single Cu adatom on Ge-substituted Al(111) (Ge in 1/4 of the top layer) by r2SCAN+rVV10 (remark: this method missed its lab check on metal adatoms; the adatom is metastable, as it's lower once it enters or rearranges the surface; the added element's arrangement is assumed) -> E$_b$ of the adatom relative to the free atom (negative = bound) -3.087 eV